Simulation summary

Calculations on ordered PtTe₀.₇₅Se₁.₂₅ (space group Pm) with r2SCAN meta-GGA (remark: doubtful: it includes the strain energy of another functional's geometry) yield a heat of formation of -0.35 eV atom⁻¹.
Calculations on Co₂Mo₄NbTi₅ (space group I4/mmm) with SevenNet-0 (machine-learned potential) yield a heat of formation of -0.37 eV atom⁻¹.
Calculations on ordered In₀.₅Al₀.₂₅Ga₀.₂₅Se₀.₇₅Te₀.₂₅ (space group Pm) with rSCAN (remark: doubtful: it includes the strain energy of another functional's geometry) yield a heat of formation of -0.65 eV atom⁻¹.
With DFT (PBEsol), we obtain for CrF₇Na₂Pd (space group Imma) a heat of formation of -2.26 eV atom⁻¹.
Calculations on Au6Ag5Sn (space group C2/m) with r²SCAN+SOC (remark: doubtful: it includes the strain energy of another functional's geometry) yield a heat of formation of -0.03 eV atom⁻¹.
With PET-OMat-S (machine-learned potential), we obtain for HfTiIrAl8 (space group I4/mmm) a heat of formation of -0.49 eV atom⁻¹.
Calculations on TiSe2 (space group R-3m) with HSE06+D3(BJ) (remark: doubtful: it includes the strain energy of another functional's geometry) yield a heat of formation of -1.25 eV atom⁻¹.
Calculations on ordered VSe₁.₇₅S₀.₂₅ (space group P3m1) with HSE06+D3(BJ) (remark: doubtful: it includes the strain energy of another functional's geometry) yield a heat of formation of -0.84 eV atom⁻¹.
Calculations on Co₄CuSe₈ (space group F4̄3m) with HSE06 hybrid DFT (remark: doubtful: it includes the strain energy of another functional's geometry) yield a heat of formation of -0.33 eV atom⁻¹.
With rev-vdW-DF2, we obtain for GeLaPPd (space group P4/nmm) (remark: doubtful: it includes the strain energy of another functional's geometry) a heat of formation of -0.98 eV atom⁻¹.
Calculations on ZnW2Cu12 (space group C2/m) with PET-OMat-S (machine-learned potential) yield a heat of formation of 0.15 eV atom⁻¹.
With DFT (PBEsol), we obtain for As₂Mg₂Pd₃ (space group C2/m) a heat of formation of -0.55 eV atom⁻¹.
With r²SCAN+SOC, we obtain for CaMgIn (space group Pnma) a heat of formation of -0.42 eV atom⁻¹.
Calculations on AlCa₅Mg₄ (space group P4/mmm) with MS0 (remark: doubtful: it includes the strain energy of another functional's geometry) yield a heat of formation of -0.08 eV atom⁻¹.
With MS2, we obtain for Ti3Si2 (space group P4/mbm) (remark: doubtful: it includes the strain energy of another functional's geometry) a heat of formation of -0.70 eV atom⁻¹.
With r2SCAN meta-GGA, we obtain for La6BiSe5 (space group C2/m) a heat of formation of -2.08 eV atom⁻¹.
Calculations on BiSc₄Se₃ (space group I4/mmm) with DFT-LDA (remark: doubtful: it includes the strain energy of another functional's geometry) yield a heat of formation of -1.45 eV atom⁻¹.
With r²SCAN+rVV10, we obtain for Cr₂RuV₃ (space group P4/mmm) a heat of formation of -0.17 eV atom⁻¹.
Calculations on AlMgY₄Zn₂ (space group R3̄m) with DFT (PBEsol) yield a heat of formation of -0.29 eV atom⁻¹.
With MACE-MPA-0 (machine-learned potential), we obtain for Ag₂Cu₂Ni₇Pd (space group P1) a heat of formation of 0.15 eV atom⁻¹.
With PET-OMAD-S (machine-learned potential), we obtain for HfMgSn₂ (space group R3̄m) a heat of formation of -0.23 eV atom⁻¹.
With GAM, we obtain for Bi₂Sb₂Sc₅Te (space group C2/m) (remark: doubtful: it includes the strain energy of another functional's geometry) a heat of formation of -0.33 eV atom⁻¹.
With vdW-DF2, we obtain for Hf2Mo3Ge4 (space group P21/c) (remark: doubtful: it includes the strain energy of another functional's geometry) a heat of formation of -0.05 eV atom⁻¹.
Calculations on BMoNi (space group P4/nbm) with DFT (PBEsol) yield a heat of formation of -0.26 eV atom⁻¹.
Calculations on Hf₂NiZr (space group Pnma) with PET-OMat-S (machine-learned potential) yield a heat of formation of -0.24 eV atom⁻¹.
Calculations on a sheet of GeBi2Se4 (space group R3m) (1 layer) with DFT-LDA yield a heat of formation of -0.26 eV atom⁻¹.
With PET-OMat-S (machine-learned potential), we obtain for Ag4Al3 (space group C2/m) a heat of formation of -0.06 eV atom⁻¹.
With DFT-LDA, we obtain for Al₄Ni (space group I4/mmm) a heat of formation of -0.27 eV atom⁻¹.
With r2SCAN meta-GGA, we obtain for Ag3Br5 (space group C2/m) a heat of formation of -0.49 eV atom⁻¹.
With PET-OMat-S (machine-learned potential), we obtain for PtRuScSn (space group I4̄m2) a heat of formation of -0.69 eV atom⁻¹.
With DFT (PBEsol), we obtain for In₃O₆SnTi₂ (space group C2/m) a heat of formation of -1.45 eV atom⁻¹.
With DFT (PBEsol), we obtain for CIn₂Ti₄ (space group I4₁/amd) a heat of formation of -0.50 eV atom⁻¹.